Calculated properties

| Compound | System | Method | Remark | Result |
|---|---|---|---|---|
| O interstitial near the amorphous Al2O3/amorphous In3GaZn2O8 interface | 2.5 Å into the amorphous In3GaZn2O8 from interface 2, bonded to 1 Ga + 2 In + 1 Zn at charge +1, bonded to 3 In + 1 Zn at charge -2 | HISS | one site in one model; the glass itself may hold the carrier; the same calculation in HSE06 missed its lab check | transition level above valence band of amorphous In3GaZn2O8 (0/-2) 2.41 eV |
| N on O's site near the interface of amorphous HfO2 on amorphous In3GaZn2O8 | 2.6 Å into the amorphous In3GaZn2O8 from interface 1 | HSE06 | one site in one model; a metastable level; the glass itself may hold the carrier; includes a wider rearrangement of the stack; its depth differs with its charge; this method missed its lab check | transition level above valence band of amorphous In3GaZn2O8 (+4/+3) 2.08 eV; transition level above valence band of amorphous In3GaZn2O8 (+3/+2) 2.20 eV |